Calculated properties

Q: What does EAM (force field) give for FeMo₂ in P-3m1 (ordered P-3m1 structure with 50% unlike-atom pairs)?
A: The energy relative to the P-3m1 order with 67% unlike pairs is 39.77 meV/atom.